When hexagonal GaMgSc [P63/mmc] is calculated with r2SCAN meta-GGA, the volume per atom is 19.2 Å3/atom.